{"formula": "Fe2O3", "sg": "R-3", "case": "transition: Curie", "xc": "r2SCAN linear response", "Curie-Weiss temperature from linear response [K]": -951, "expt.": "Fe2O3 (α, R-3c): Curie-Weiss temperature = -2940 K (from susceptibility well above the Néel temperature)"}
{"formula": "silver cadmium selenide Ag2CdSe2", "sg": "P-3m1, trigonal", "xc": "r2SCAN+rVV10", "K_0 [GPa]": 72}
{"formula": "LuRuO3", "sg": "Pnma", "xc": "r²SCAN", "highest magnetic moment on any atom [Bohr magnetons]": 0.59, "saturation magnetisation μ_0M_s [T]": 0.00, "E(lowest non-FM order) − E(FM) [meV per magnetic atom]": -1.9}
{"formula": "MnCrSbO6", "sg": "P42nm", "xc": "r²SCAN", "net magnetic moment μ [μB/atom]": 0.00}
{"formula": "Nd2CrN2S", "sg": "Pmmn, orthorhombic", "xc": "HSE", "remark": "4f levels left out", "computed minimum vertical gap between the valence and conduction bands [eV]": 0.65}
{"formula": "lanthanum scandium germanide LaScGe", "sg": "I4/mmm, tetragonal", "xc": "r²SCAN", "crystal density [g/cm3]": 5.45}
{"formula": "GeSi2O6", "sg": "P32, trigonal", "xc": "r²SCAN", "crystal density [g/cm3]": 3.21, "energy above the lowest-energy combination of other phases [meV/atom]": 34, "cohesive energy [eV per atom]": 5.92}
{"formula": "KLi2BSe3", "sg": "P21/m", "xc": "GGA-PBE", "net magnetic moment μ [μB/atom]": 0.00}
{"formula": "sodium iron oxide Na2Fe5O8", "sg": "P1, triclinic", "xc": "r²SCAN", "average volume per atom [Å³ per atom]": 13.4}
{"formula": "La5Sb3As", "sg": "P63/mcm, hexagonal", "xc": "r²SCAN", "highest magnetic moment on any atom [Bohr magnetons]": 0.39, "saturation magnetisation μ_0M_s [T]": 0.10, "abs((N_↑ − N_↓)/(N_↑ + N_↓)) at E_F [%]": 8, "E(lowest non-FM order) − E(FM) [meV per magnetic atom]": 15}
{"formula": "BeMnCrO4", "sg": "Pnma", "xc": "r²SCAN", "computed band-gap energy [eV]": 0.69}
{"formula": "chromium niobium vanadium oxide CrNbVO6", "sg": "P-421m, tetragonal", "case": "double counting: following, kelvin: 600", "xc": "PBEsol+DMFT at 600 K", "magnetic-ion contribution to the states at the poorer edge of that gap [%]": 78}
{"formula": "ScTeBr", "sg": "R3m, rhombohedral", "xc": "r2SCAN+rVV10", "formation energy [eV per atom]": -1.61}
{"formula": "uranium vanadium antimonide U3VSb5", "sg": "P63/mcm, hexagonal", "xc": "GGA-PBE", "average volume per atom [Å³ per atom]": 24.4}
{"formula": "lithium magnesium fluoride Li6MgF8", "sg": "Fm-3m, cubic", "xc": "r²SCAN", "computed band-gap energy [eV]": 9.62}
{"formula": "KNO", "sg": "P21/c", "xc": "r2SCANh", "computed band-gap energy [eV]": 3.79}
{"formula": "uranium nitride chloride", "sg": "P4/nmm, tetragonal", "xc": "GGA-PBE", "highest magnetic moment on any atom [Bohr magnetons]": 1.57, "saturation magnetisation μ_0M_s [T]": 0.38, "abs((N_↑ − N_↓)/(N_↑ + N_↓)) at E_F [%]": 100, "E(lowest non-FM order) − E(FM) [meV per magnetic atom]": 1}
{"formula": "nickel cobalt oxide", "sg": "Imma, orthorhombic", "xc": "r²SCAN", "computed band-gap energy [eV]": 0.00}
{"formula": "Mg3Au intermetallic", "sg": "Pmmn, orthorhombic", "xc": "r²SCAN", "formation energy [eV per atom]": -0.37}
{"formula": "cesium nickel iron oxide Cs2NiFeO4", "sg": "C2, monoclinic", "xc": "r2SCAN+U", "average volume per atom [Å³ per atom]": 18.1}
{"formula": "thallium manganese oxide TlMn3O6", "sg": "Cm, monoclinic", "xc": "r2SCAN+rVV10", "formation energy [eV per atom]": -1.88}
{"formula": "lithium strontium calcium oxide Li2SrCa2O4", "sg": "R-3m, rhombohedral", "xc": "an optimally tuned hybrid with spin-orbit coupling", "computed band-gap energy [eV]": 6.36}
{"formula": "caesium tellurate", "sg": "P-3m1, trigonal", "xc": "GGA-PBE", "crystal density [g/cm3]": 4.17, "energy above the lowest-energy combination of other phases [meV/atom]": 6, "cohesive energy [eV per atom]": 3.72}
{"formula": "potassium tantalum sulfide KTaS3", "sg": "Cmc21, orthorhombic", "xc": "HSE", "net magnetic moment μ [μB/atom]": 0.00}
{"formula": "sodium lithium copper bromide Na3Li4Cu2Br11", "sg": "P-1, triclinic", "xc": "r²SCAN", "net magnetic moment μ [μB/atom]": 0.00}
{"formula": "Cs2Li2GeO4", "sg": "P-1", "xc": "GGA-PBE", "computed minimum vertical gap between the valence and conduction bands [eV]": 3.61}
{"formula": "NaVH4", "sg": "P-6", "xc": "r²SCAN", "average volume per atom [Å³ per atom]": 8.3}
{"formula": "U2TeSe2", "sg": "Pnma", "xc": "r2SCAN+rVV10", "highest magnetic moment on any atom [Bohr magnetons]": 2.68, "saturation magnetisation μ_0M_s [T]": 0.00, "abs((N_↑ − N_↓)/(N_↑ + N_↓)) at E_F [%]": 0.0, "E(lowest non-FM order) − E(FM) [meV per magnetic atom]": -10}
{"formula": "B2 CoBe", "xc": "r²SCAN", "highest magnetic moment on any atom [Bohr magnetons]": 0.51, "saturation magnetisation μ_0M_s [T]": 0.31, "abs((N_↑ − N_↓)/(N_↑ + N_↓)) at E_F [%]": 64, "E(lowest non-FM order) − E(FM) [meV per magnetic atom]": 13.3}
{"formula": "Zr2TiO3", "sg": "P-62m", "xc": "GGA-PBE", "average volume per atom [Å³ per atom]": 12.3}
{"formula": "sodium lithium zinc phosphide NaLi2Zn3P3", "sg": "R3m, rhombohedral", "xc": "r2SCAN+rVV10", "net magnetic moment μ [μB/atom]": 0.00}
{"formula": "Tl2YMgOF5", "sg": "I4mm, tetragonal", "case": "non-spin-polarized", "xc": "r²SCAN", "formation energy [eV per atom]": -3.10}